First-principles data

product adduct in the gas-phase ligand-exchange reaction of Nb(CH3)3Cl2 with AlCl3 to give Nb(CH3)2Cl3 and Al(CH3)Cl2, spin multiplicity 1 by ωB97X-D3(BJ) => Nb–C distance (bond broken in the reaction) 4.90 Å, niobium-carbon bond order from Mayer analysis for the bond that the reaction breaks 0.00, Al–Cl distance (bond broken in the reaction) 4.38 Å, aluminum-chlorine bond order from Mayer analysis for the bond that the reaction breaks 0.00, Nb-Cl bond distance (bond that forms during the reaction) 2.29 Å, Nb-Cl Mayer bond order (bond formed by the reaction) 1.25
gaseous NbMe, name: methylniobium by ωB97X-D3(BJ) => R_Nb–C 2.157 Å
gaseous NbEtCl4 by PBE0-D3(BJ) => r(Nb-C) between the central atom and the ligand 2.154 Å, shortest Nb–Cl bond distance between the central atom and a ligand 2.261 Å, upper end of the range of central Nb to ligand Cl distances 2.314 Å, q_IAO of the central Nb 1.31 e, QTAIM atomic charge q(Nb) at the central atom 2.32 e
gaseous NbEtF4 by PBE0-D3(BJ) => r(Nb-C) between the central atom and the ligand 2.130 Å, shortest Nb–F bond distance between the central atom and a ligand 1.841 Å, upper end of the range of central Nb to ligand F distances 1.871 Å, q_IAO of the central Nb 2.02 e, QTAIM atomic charge q(Nb) at the central atom 2.85 e